Calculated properties

Formula & Space group & Theory & Atomic volume [Å³/atom] \\
\hline
orthorhombic Cd$_{2}$MgTb$_{3}$ & Cmmm, orthorhombic & r2SCAN & 26.5 \\
hexagonal CdN$_{2}$Ti$_{3}$ & P6$_{3}$/mmc, hexagonal & r2SCAN & 12.7 \\